Simulation summary

Compound & Space group & Method & Remark & LaCr$_{2}$Si$_{2}$C–LaCr$_{2}$Ge$_{2}$C mixing energy (P4/mmm endmembers as reference) [meV per atom] \\
\hline
tetragonal LaCr$_{2}$SiGeC & P4mm & DFT-PBEsol & doubtful: the cell and its end members may not have kept one structure & -1.502 \\